Simulation summary

## Co3Ag2Cu3 (Cm)
HSE12 results
remark: doubtful: the cells may be in different spin or electronic states, so their differences needn't come from the stated change
spin polarization around the Fermi energy: -23.95 %
maximum local spin moment: 2.106 μB

## AlCo2Ta (#225)
DFT-LDA results
remark: doubtful
spin polarization around the Fermi energy: -4.35 %

## Al5FeRu4 (#123), neutral aluminum-on-ruthenium antisite defect (Al(Ru)) (8-fold site), 40-atom host supercell
GGA-PBEsol results
spin polarization around the Fermi energy: -20.99 %
maximum local spin moment: 1.953 μB

## Cu (Fm-3m), Co substituting for Cu, 3.7% Co
r²SCAN results
spin polarization around the Fermi energy: -6.44 %
M_tot per cell: 1.912 μB
maximum local spin moment: 1.861 μB

## trigonal gadolinium trihydride
GGA-PBEsol results
remark: doubtful
spin polarization around the Fermi energy: 2.60 %

## FePt2 (#194), (11-20) surface, thickness t = 8.6 Å
HSEsol results
remark: doubtful
spin polarization around the Fermi energy: -27.57 %

## FeGeTa (#189), aluminum-for-germanium substitution (Al(Ge)) (next to 6 Fe and 3 Ta), 11.1% Al-doped
HSE results
spin polarization around the Fermi energy: 12.31 %
maximum local spin moment: 2.636 μB

## FeZn2 (#63), (001) surface, thickness t = 10.5 Å
r²SCAN results
remark: doubtful
spin polarization around the Fermi energy: -42.94 %

## CuSbF6 (R-3), neutral Sb-on-Cu antisite, 32-atom cell
r²SCAN results
remark: doubtful
spin polarization around the Fermi energy: 11.90 %

## Ga4NiTi5 (#123), (110) surface, thickness t = 3.9 Å
HSE results
spin polarization around the Fermi energy: 28.94 %
maximum local spin moment: 0.983 μB

## CeGe2Rh2 (#139), (100) surface, thickness t = 4.1 Å
GGA-PBEsol results
remark: doubtful
spin polarization around the Fermi energy: 49.08 %
maximum local spin moment: 0.295 μB

## Al3Co (#63), neutral aluminum vacancy defect (Vac(Al)) (12-fold site), 24-atom host supercell
HSE results
spin polarization around the Fermi energy: -2.79 %
M_tot per cell: 3.315 μB
maximum local spin moment: 0.829 μB

## Co4Ga3Mn (#166), aluminum-for-gallium substitution (Al(Ga)) (14-fold site), substituted fraction x = 1/12
GGA-PBEsol results
remark: doubtful: the average over energy may be far from the value at the Fermi level itself, and can even change the other way
spin polarization around the Fermi energy: 33.51 %

## B2 CoFe, aluminum-for-cobalt substitution (Al(Co)), substituted fraction x = 1/16
GGA-PBEsol results
spin polarization around the Fermi energy: -63.78 %
M_tot per cell: 69.05 μB
maximum local spin moment: 2.719 μB

## Co3Cu (#187), aluminum-for-cobalt substitution (Al(Co)) (site 2 of 4), 16.7% Al-doped
optB86b-vdW results
remark: doubtful
spin polarization around the Fermi energy: -30.11 %
M_tot per cell: 5.194 μB

## Ca5Ir3O12 (P-62m), Fe substituting for Ir, 1 in 6
GGA-PBEsol results
spin polarization around the Fermi energy: 4.06 %
M_tot per cell: 2.027 μB
maximum local spin moment: 3.102 μB